[r²SCAN+rVV10] MgTe in R-3m, No. 166: highest phonon frequency = 302 cm-1, highest longitudinal phonon frequency at gamma = 298 cm-1, mean phonon frequency = 159 cm-1, Debye temperature of the mean phonon frequency = 304 K, widest phonon gap = 68 cm-1, zero point energy = 29.5 meV/atom [observed: MgTe (phase not stated): zone-centre LO phonon = 292 cm⁻¹ (300 K, Raman spectroscopy)]
[DFT (r2SCAN)] α-BaSnP2O8: electron Frohlich coupling = 4.01, electron polaron binding = 183 meV, electron polaron mass = 1.7 m_e, mean longitudinal polar phonon = 43 meV
[hybrid DFT (HSE06)] Ba3Si2B6O16 in P-1, No. 2, B(1s) photoemission peak: binding energy from the valence band top = 188.81 eV
[DFT (r2SCAN)] AlCaSr2O4F in Fmmm, No. 69: strongest infrared line = 237 cm-1, strongest infrared line's intensity = 693 km/mol, total infrared intensity = 5031 km/mol, highest polar longitudinal frequency = 839 cm-1
[r²SCAN+U+rVV10] Fe2Cs3Br9 in P63/mmc, No. 194 (remark: without LO-TO splitting): highest zone-center phonon = 244 cm-1
[r²SCAN and r²SCAN+rVV10] SiAsS in P-1, No. 2: electronic permittivity = 6.69, ionic permittivity = 1.44, refractive index = 2.59, birefringence = 0.602, reflectance below the gap = 0.196, electronic polarisability = 10.9 Å³ per formula unit
[r²SCAN+rVV10] Sc2Te3 in P21/m, at 600 K: frequency below which heat is carried in 100 nm grains (50%) = 43 cm-1, frequency below which heat is carried in 100 nm grains (90%) = 98 cm-1
[r²SCAN+U] Ni2La2O5 in C2/c, No. 15: magnetic moment = 0.00 μB/atom